Calculated properties

When substitutional Te on the Se site in hexagonal SbSeCl (P6_3mc) (1-in-18 replacement) is calculated with BEEF-vdW, the energy of substitution is 0.2 eV.